DFT results

With r2SCAN+rVV10//rev-vdW-DF2, we obtain for the reaction Ru(cymene)(chd)* → Ru(cyclo[C(C(CH3)2)CHCHC(CH3)CHCH])(chd)* + H* on Ru(0001) precovered with 5.7 NH per nm² (1.59 nm² cell, chd: 1,3-cyclohexadiene, cymene: p-cymene) (remark: the same calculation in rev-vdW-DF2 missed its lab check on clean surfaces' barriers; the barrier may be too high, as the path starts above the reactants' lowest state; it binds differently on the clean surface) a transition-state destabilization relative to the clean surface, both energies referenced to the gas (positive = less stable) of 1.32 eV. With r2SCAN+rVV10//rev-vdW-DF2, we obtain for the reaction Al(CH3)2Cl* → Al(CH3)2* + Cl* on Al-terminated θ-CuAl2(001) precovered with 2.2 acac per nm² (1.83 nm² cell, acac: acetylacetonate) (remark: the same calculation in rev-vdW-DF2 missed its lab check on clean surfaces' barriers; the layer has a lower arrangement that the search missed; the saddle has no imaginary mode on a rigid slab; the surface itself rearranges; it binds differently on the clean surface; the clean surface's cell may differ in width) a transition-state destabilization relative to the clean surface, both energies referenced to the gas (positive = less stable) of 0.16 eV. With optB88-vdW//rev-vdW-DF2, we obtain for the reaction MoOCl4* → MoCl4* + O* on Si-terminated tetragonal MoSi2(112) precovered with 12.1 O per nm² (1.24 nm² cell) (remark: the same calculation in rev-vdW-DF2 missed its lab check on clean surfaces' barriers; the layer has a lower arrangement that the search missed; the barrier may be too high, as the path starts above the reactants' lowest state; the surface itself rearranges; may include a further rebuilding of the surface; it binds differently on the clean surface; the clean surface's value is doubtful) a transition-state destabilization relative to the clean surface, both energies referenced to the gas (positive = less stable) of 3.38 eV. With rev-vdW-DF2, we obtain for the reaction Ni(dmap)2* → Ni(CH3N(CH3)CHCH(CH3)O)(dmap)* + H* on Ni/Si-terminated NiSi(111) precovered with 2.6 Si per nm² (1.54 nm² cell, dmap: 1-dimethylamino-2-propoxide) (remark: this method missed its lab check on clean surfaces' barriers; it binds differently on the clean surface) a transition-state destabilization relative to the clean surface, both energies referenced to the gas (positive = less stable) of 1.01 eV. With r2SCAN+rVV10//rev-vdW-DF2, we obtain for SiH4(a) → SiH3(a) + H(a) on the Mo(110) surface with a preadsorbed fluorine density of 7.1 atoms/nm² (1.12 nm² surface supercell) (remark: the same calculation in rev-vdW-DF2 missed its lab check on clean surfaces' barriers; the layer rearranges into a higher form than its reference, and a lower one may exist; the clean surface's value is doubtful) a transition-state destabilization relative to the clean surface, both energies referenced to the gas (positive = less stable) of 0.29 eV. Calculations on TiF4(ads) → TiF3(ads) + F(ads) on TiSi2(111) (C54 phase, Si termination, Ti precoverage 17.6 nm⁻²) (1.36 nm² surface supercell) with optB88-vdW//rev-vdW-DF2 (remark: the same calculation in rev-vdW-DF2 missed its lab check on clean surfaces' barriers; the saddle has no imaginary mode on a rigid slab; it binds differently on the clean surface) yield a transition-state destabilization relative to the clean surface, both energies referenced to the gas (positive = less stable) of -4.43 eV. With RPBE//rev-vdW-DF2, we obtain for the reaction Ni(CH2CHCH2)(Cp)* → Ni(CH2CHCH2)* + (Cp)* on Al/Ni-terminated NiAl(110) precovered with 12.8 Al per nm² (0.94 nm² surface supercell) (remark: DFT didn't follow the whole path; it binds differently on the clean surface; the clean surface's value is doubtful) a transition-state destabilization relative to the clean surface, both energies referenced to the gas (positive = less stable) of -1.32 eV. With optB88-vdW//rev-vdW-DF2, we obtain for the splitting of adsorbed H2 into 2 adsorbed hydrogen atoms on the rhodium (111) surface carrying 1.3 cyclopentadienyl groups per square nanometer (1.57 nm² surface supercell) (remark: the same calculation in rev-vdW-DF2 missed its lab check on clean surfaces' barriers; the clean surface's cell may differ in width) a transition-state destabilization relative to the clean surface, both energies referenced to the gas (positive = less stable) of 0.04 eV. With optB88-vdW//rev-vdW-DF2, we obtain for the reaction Ir(C2H4)2(Cp)* → Ir(cyclo[CCHCHCHCH])(C2H4)2* + H* on Ir(211) precovered with 5.5 H per nm² (1.82 nm² surface supercell) (remark: the same calculation in rev-vdW-DF2 missed its lab check on clean surfaces' barriers; the clean surface's value is doubtful; it binds differently on the clean surface) a transition-state destabilization relative to the clean surface, both energies referenced to the gas (positive = less stable) of 1.48 eV. With rev-vdW-DF2, we obtain for the reaction (Cp)* → cyclo[CCHCHCHCH]* + H* on Si-terminated CoSi2(111) precovered with 2.0 Co(Cp) per nm² (1.49 nm² surface supercell) (remark: this method missed its lab check on clean surfaces' barriers; the clean surface's cell may differ in width) a transition-state destabilization relative to the clean surface, both energies referenced to the gas (positive = less stable) of -0.02 eV. With RPBE//rev-vdW-DF2, we obtain for the reaction Sc(cyclo[CCHCHCHCH])* → Sc* + cyclo[CCHCHCHCH]* on Al/Sc-terminated Al3Sc(111) precovered with 10.3 N per nm² (1.16 nm² surface supercell) (remark: the barrier may be far too high, as the path may not begin at the reactant's lowest pose; the saddle has no imaginary mode on a rigid slab; the surface itself rearranges; the layer rearranges into a higher form than its reference, and a lower one may exist; may include a further rebuilding of the surface) a transition-state destabilization relative to the clean surface, both energies referenced to the gas (positive = less stable) of -2.57 eV.